Simulation summary

formula; method; remark; relative enthalpy of the triplet transition state for step 1 of 2 at 298 K (separated reactants = 0) [kJ mol⁻¹]
the gas-phase ligand exchange Co(CH2CHCH2)(CO)3 + SiCl4 → CoCl(CO)3 + SiCl3CH2CHCH2; PBE0-D3(BJ)//ωB97X-D3(BJ); not checked against measurements; 135.2